Calculated properties

With DFT (PBEsol), we obtain for neutral V_Al (next to 8 Cu and 4 Ti) in TiCu4ZnAl2 in No. 123 (32-atom host supercell, chemical potentials taken from the elemental phases) a defect formation energy of 2.83 eV. Calculations on neutral Ti_Al (6-fold site) in Ti3Al3Si2C4 in No. 164 (48-atom host supercell, chemical potentials taken from the elemental phases) with r2SCAN meta-GGA (remark: doubtful: the cells may differ in a second way, such as a distortion that only some of them made, so their differences needn't come from the stated change) yield a defect formation energy of -2.64 eV. With optPBE-vdW, we obtain for neutral V_O (site 8 of 8) in Cd4Sn5GeO16 in No. 2 (26-atom host supercell, chemical potentials taken from the elemental phases) (remark: doubtful: it includes the strain energy of another functional's geometry) a defect formation energy of 2.73 eV. With PBEsol+D3(BJ), we obtain for neutral Ga_i in InGa7Se5S3 in No. 156 (48-atom host supercell, chemical potentials taken from the elemental phases) (remark: doubtful: it includes the strain energy of another functional's geometry) a defect formation energy of 1.34 eV. With r2SCAN meta-GGA, we obtain for a neutral C interstitial in K2FeC4O4 in Fddd (44-atom cell, from the pure elements) a defect formation energy of 2.63 eV. Calculations on neutral V_La in LaNi2Al3 in No. 191 (36-atom host supercell, chemical potentials taken from the elemental phases) with PET-OMat-S (machine-learned potential) yield a defect formation energy of 4.30 eV. With DFT-LDA, we obtain for neutral V_As (site 2 of 2) in In2Al2NAs3 in No. 38 (32-atom host supercell, chemical potentials taken from the elemental phases) (remark: doubtful: it includes the strain energy of another functional's geometry) a defect formation energy of 1.22 eV. With r2SCAN+D3(BJ)-ATM, we obtain for neutral V_Zn (site 1 of 8) in Zn8SSe7 in No. 156 (48-atom host supercell, chemical potentials taken from the elemental phases) (remark: doubtful: it includes the strain energy of another functional's geometry) a defect formation energy of 3.84 eV. Calculations on neutral Au_Al in AuAg4Al in No. 65 (36-atom host supercell, chemical potentials taken from the elemental phases) with PET-OMat-S (machine-learned potential) yield a defect formation energy of 0.34 eV. With HSE06 hybrid DFT, we obtain for neutral V_As (site 1 of 4) in Ga7P3As4 in No. 44 (28-atom host supercell, chemical potentials taken from the elemental phases) (remark: doubtful: it includes the strain energy of another functional's geometry) a defect formation energy of 3.56 eV. Calculations on neutral N_i in Ru2PtAl3 in No. 65 (24-atom host supercell, chemical potentials taken from the elemental phases) with PET-OMat-S (machine-learned potential) yield a defect formation energy of 1.70 eV. With OFR2, we obtain for neutral V_Si (site 5 of 5) in Si4C in No. 44 (30-site supercell, μ_C at the C-rich limit) (remark: doubtful: it includes the strain energy of another functional's geometry) a defect formation energy of 2.65 eV. With BEEF-vdW, we obtain for neutral V_Cu (12-fold site) in SrCu12 in No. 12 (26-site supercell, μ_Cu at the Cu-rich limit) (remark: doubtful: it includes the strain energy of another functional's geometry) a defect formation energy of 0.68 eV. Calculations on neutral Sc_Zr (next to 5 Mg, 1 Sc and 6 Zr) in Mg3ScZr2 in No. 12 (36-atom host supercell, chemical potentials taken from the elemental phases) with PET-MAD-S 1.6 (machine-learned potential) yield a defect formation energy of -0.05 eV. With BEEF-vdW, we obtain for neutral V_Zn (site 2 of 2) in Cd2ZnS3 in No. 8 (36-atom host supercell, chemical potentials taken from the elemental phases) a defect formation energy of 4.09 eV. With OFR2, we obtain for a neutral Ba interstitial in Ba5Ga5Sn in P-6m2 (33-atom cell, from the pure elements) (remark: doubtful: it includes the strain energy of another functional's geometry) a defect formation energy of 1.83 eV.